Simulation summary

dissociation of adsorbed NH<sub>3</sub> into adsorbed NH<sub>2</sub> and H on Rh(211) at an EtCp precoverage of 1.7 nm⁻², 1.78 nm² surface supercell; harmonic transition-state theory on optB88-vdW//rev-vdW-DF2 (remark: the same calculation in rev-vdW-DF2 missed its lab check on clean surfaces' barriers; any barrier to entering the layer is left out); log10(s<sub>r</sub>) at 300 °C, with s<sub>r</sub> the reactive sticking coefficient without blocking by the layer -2.4